monoclinic TaW6 [C2/m], (001) slab, film thickness 7.0 Å
functional: r²SCAN
WF: 4.05 eV

epsilon-Cu3Sn [Pmmn], (100) surface, 6.4 Å film
functional: PBE+D3(BJ)
WF: 4.61 eV